Calculated properties

compound; space group; theory; transverse wave speed cT in a polycrystalline solid [km s⁻¹]; Debye temperature from elastic constants [K]
ordered Hf0.5Zr1.5NiGa3; R3m; SevenNet-0 (machine-learned potential); 2.399; 316.8
Ba3SiSe3SO; Cm; PBEsol; 1.806; 196.3
Hf8Al3Pb; P422; PET-OMat-S (machine-learned potential); 2.308; 276.3
ordered AgInSe0.5S0.5Te; C2; SevenNet-0 (machine-learned potential); 1.297; 138.8
PdPt7In4; P-1; SevenNet-0 (machine-learned potential); 1.416; 185.1
TaAl2W6Ti3; Imm2; MACE-MPA-0 (machine-learned potential); 2.466; 326.4
Au2Cd; Immm; r2SCAN; 1.143; 146.3
Al7As6Sb; R3m; PBEsol; 3.139; 362.1